Computed values

Task: estimate the GGA-PBEsol result for CrAu4 [C2/m].
Answer: V/N 16.5 Å³ per atom

Task: estimate the GGA-PBEsol result for MgHg2Se2Te [Cmc21].
Answer: V/N 29.7 Å³ per atom

Q: What does GGA-PBEsol give for RuLiO3 [Pmmm]?
A: The V/N is 11.2 Å³ per atom.

Q: What does GGA-PBEsol give for SrSb [P63/mmc]?
A: The V/N is 36.1 Å³ per atom.